Ta- and N-doped o-ZrO2 (Pca2₁), Ta on 6.25% of cation sites and N on 3.12% of anion sites, stress-free, one quasi-random Zr30Ta2O62N2 cell / DFT-LDA / average clamped static dielectric constant 25.2 / εaa(0) at fixed strain, a being the long axis 21.7 / clamped static relative permittivity along b 27.4 / static relative permittivity εr along the polar c-axis at constant strain 26.7
amorphous Ga-Zn-O with Ga:Zn = 1:1, O atom (bonded to 1 Ga and 2 Zn; to 2 Ga and 1 Zn without the defect; 1.51 Å from the defect) at interstitial H (charge -1; as a hydroxyl; nearest metals Ga at 2.2 Å, Ga at 2.4 Å, Zn at 2.4 Å, Zn at 2.6 Å and Zn at 2.7 Å) / HSE06 on r²SCAN geometries (remark: such values missed their lab check; a learned potential made the glass; metals trap two of the electrons, and in HSE06 such forms are almost never as stable as charge +1; includes a lasting rearrangement of the glass) / ¹⁷O NMR quadrupolar coupling parameter C_Q -3.06 MHz
W (No. 229), Al substituting for W at a ⟨100⟩ edge dislocation, Burgers vector ⟨100⟩, line along ⟨011⟩, glide plane (011), one defect per 8.9 Å of line / GGA-PBEsol / nearest-neighbor distance of Al in the bulk 2.75 angstrom / Löwdin atomic charge on Al (bulk) -0.58 e
an interstitial O2 molecule in amorphous In-Ga-Zn oxide (In:Ga:Zn = 3:1:1), at a site beside a void where it rests at charge 0 as a triplet O2 molecule, with O bonded to no metal, and O bonded to no metal / HSE (remark: a learned potential made the glass; not checked against measurements, and a related check on crystals missed; one site in one model) / defect correlation energy U_eff -0.36 eV
gas-phase reaction IrCp(chd) + H2 → IrH(chd) + CpH, chd: 1,3-cyclohexadiene / ωB97M-V//PBE0-D3(BJ) (remark: not checked against measurements) / molar enthalpy of reaction, Δ_rH_m, at 298 K 250.7 kJ mol⁻¹ / ΔG (298 K, 1 bar) 228 kJ mol⁻¹ / ΔG (500 K, 1 bar) 213 kJ mol⁻¹ / ΔG (700 K, 1 bar) 198 kJ mol⁻¹
aminated monoclinic HfO2(001), with 3.8 bridging NH2 and 3.8 bridging OH per nm², C atom (in C5H7O2; bonded to H and 2 C) of reacted acetylacetone (enol) (split into C5H7O2 (on Hf) and H (on N)), coverage 0.95 per nm² / PBEsol ΔSCF on r²SCAN+rVV10 geometries (remark: not checked against measurements; the surface is metastable, as it has a lower form; other products may be lower) / ΔEB(C 1s) relative to gas-phase acacH (C bonded to H and 2 C) -0.90 eV
4H-SiC, Si-vacancy pair (Si_C–V_C), 4H polytype, charge -1, spin 1/2, on the quasi-cubic site of C and the quasi-cubic site of C, about C1 symmetry, nucleus: C with 4 Si at 1.87 to 1.96 Å, 4.64 Å from the atom with the most spin, mean of 2 alike / r²SCAN on HSE06 geometries (remark: in a test radical the isotropic part was over 25% off the all-electron value) / A_iso(¹³C) 59.8 MHz / b(¹³C) (where A∥ = a + 2b) 4.67 MHz
bare C54-phase TiSi2(001), MoO2Cl2 adsorbed on a full inhibitor layer of (dimethylamino)trimethylsilane (bound by SiMe3(NMe2) → SiC3H9* + C2H6N*; 1.3 per nm²), less one molecule per cell,, 1.57 nm² cell, gas at 10 Pa / transition-state theory on optB88-vdW//r²SCAN+rVV10 (remark: not checked against measurements; its electronic state is in doubt; the slab has a lower form; with estimated vibrations) / base-10 logarithm of the equilibrium fractional coverage of the intact adsorbate at 400 °C, without reactions 0.0